We ran RPBE on LuAlSi (Cmcm) (remark: not checked against measurements) and found that its squared Drude plasma frequency (ħω_p)² along a is 27.4 eV², its b-axis Drude plasma energy squared is 11.1 eV² and its ħ²ω_p² (Drude, E ∥ c) is 18.8 eV².